Simulation summary

Formula & Space group & Functional & Result & measured \\
\hline
SrYb2I6 & P-62m & r2SCAN+rVV10 & mass density 6.25 g/cc; energy relative to the most stable decomposition products 130 meV per atom; energy of cohesion 3.36 eV/atom & - \\
LiTi2IrSn2 & I-42d & r2SCAN meta-GGA & mass density 7.67 g/cc; energy relative to the most stable decomposition products 223 meV per atom; energy of cohesion 4.45 eV/atom; D(EF) 0.16 per eV per atom & - \\
Cs3As & I4/mcm & r2SCAN+rVV10 & mass density 2.80 g/cc; energy of cohesion 1.70 eV/atom & - \\
FeCoRhGe & F-43m & r2SCAN meta-GGA & mass density 9.41 g/cc; energy relative to the most stable decomposition products 133 meV per atom; energy of cohesion 4.93 eV/atom; D(EF) 0.59 per eV per atom & - \\
Th13Co8Au6Sn13 & R3 & r2SCAN meta-GGA & mass density 10.49 g/cc; energy relative to the most stable decomposition products -8 meV per atom; energy of cohesion 5.03 eV/atom & - \\
D022 HfGa3 & I4/mmm & r2SCAN meta-GGA & mass density 9.59 g/cc; energy relative to the most stable decomposition products -37 meV per atom; energy of cohesion 4.13 eV/atom; D(EF) 0.24 per eV per atom & - \\
ZrTi2CuN & Cmcm & r2SCAN meta-GGA & mass density 6.20 g/cc; energy of cohesion 5.67 eV/atom; D(EF) 0.607 per eV per atom & - \\
LuMg2RuO6 & R3 & r2SCAN meta-GGA & mass density 6.31 g/cc; energy relative to the most stable decomposition products 29 meV per atom; energy of cohesion 5.63 eV/atom & - \\
Mn2CoCuSb2 & R3m & r2SCAN meta-GGA & mass density 7.55 g/cc; energy relative to the most stable decomposition products 8 meV per atom; energy of cohesion 3.53 eV/atom; D(EF) 0.31 per eV per atom & - \\
Na2YSbS4 & P2/m & r2SCAN meta-GGA & mass density 3.50 g/cc; energy relative to the most stable decomposition products 28 meV per atom & - \\
Lu3YAl4O12 & Pm & r2SCAN meta-GGA & mass density 7.60 g/cc; energy relative to the most stable decomposition products 9 meV per atom; energy of cohesion 6.89 eV/atom & - \\
orthorhombic perovskite LaVO3 & - & r2SCAN+rVV10 & mass density 6.63 g/cc; energy of cohesion 6.90 eV/atom & - \\
VIrSi & F-43m & r2SCAN meta-GGA & mass density 9.67 g/cc; energy relative to the most stable decomposition products 62 meV per atom; energy of cohesion 6.23 eV/atom & - \\
CaDyV2O6 & P-1 & r2SCAN+U & mass density 6.05 g/cc; energy relative to the most stable decomposition products -11 meV per atom & - \\
ZnSc2SeS3 & R-3m & r2SCAN+D3 & mass density 3.73 g/cc; energy relative to the most stable decomposition products 22 meV per atom & - \\
LaNi2Zn3 & P6/mmm & DFT (PBE) & mass density 7.54 g/cc; energy relative to the most stable decomposition products -9 meV per atom; energy of cohesion 3.21 eV/atom; D(EF) 0.73 per eV per atom & - \\
FeReO5 & C2/c & r2SCAN+U & mass density 4.85 g/cc & - \\
CeSc2In & P4/mmm & DFT (PBE) & mass density 5.70 g/cc; energy relative to the most stable decomposition products 81 meV per atom; energy of cohesion 3.94 eV/atom; D(EF) 2.10 per eV per atom & - \\
Cs3Mo2Cl9 & P-3m1 & r2SCAN+rVV10 & mass density 3.82 g/cc; energy of cohesion 3.66 eV/atom & - \\
ReO2 & I4/m & r2SCAN meta-GGA & mass density 10.63 g/cc; energy relative to the most stable decomposition products 143 meV per atom; energy of cohesion 5.91 eV/atom; D(EF) 0.17 per eV per atom & ReO2 (orthorhombic, Pbcn): density 11.4 g/cm³ (298 K) \\
CsPt2S3 & R-3m & r2SCAN+rVV10 & mass density 6.79 g/cc; energy relative to the most stable decomposition products -51 meV per atom; energy of cohesion 4.53 eV/atom & - \\
Ni4MnO5 & C2/m & r2SCAN+U & mass density 6.48 g/cc; energy relative to the most stable decomposition products 8 meV per atom & - \\
Ce2B7C & P4bm & DFT (PBE) & mass density 6.00 g/cc; energy relative to the most stable decomposition products 77 meV per atom; energy of cohesion 6.53 eV/atom; D(EF) 0.61 per eV per atom & - \\
TbMn2Ge2 & I4/mmm & DFT (PBE) & mass density 8.14 g/cc; energy relative to the most stable decomposition products -38 meV per atom; D(EF) 0.48 per eV per atom & - \\
Pd3Sb & Cmcm & DFT (PBEsol) & mass density 11.47 g/cc; D(EF) 0.57 per eV per atom & - \\
2H-WSe2 & - & r2SCAN+D4 & mass density 8.37 g/cc; energy relative to the most stable decomposition products 22 meV per atom & density 9.2 g/cm³ \\
SrThO3 & Pnma & r2SCAN meta-GGA & mass density 7.19 g/cc; energy relative to the most stable decomposition products 76 meV per atom; energy of cohesion 6.88 eV/atom & density 7.07 g/cm³ (orthorhombic perovskite, theoretical density) \\
K2CN2 & C2/m & r2SCAN+rVV10 & mass density 2.24 g/cc; energy relative to the most stable decomposition products -167 meV per atom; energy of cohesion 4.46 eV/atom & - \\
C6O2N4S2 & P-1 & r2SCAN+D4 & mass density 1.94 g/cc; energy relative to the most stable decomposition products 351 meV per atom & - \\
Mg5As3H & P-43m & r2SCAN+rVV10 & mass density 3.04 g/cc; energy relative to the most stable decomposition products 267 meV per atom; energy of cohesion 2.72 eV/atom & - \\
Pb2HgWO6 & R3 & r2SCAN meta-GGA & mass density 9.93 g/cc; energy relative to the most stable decomposition products 54 meV per atom; energy of cohesion 4.64 eV/atom & - \\
Cs2PtTe2 & Immm & r2SCAN+rVV10 & mass density 6.33 g/cc; energy relative to the most stable decomposition products -48 meV per atom; energy of cohesion 3.50 eV/atom & - \\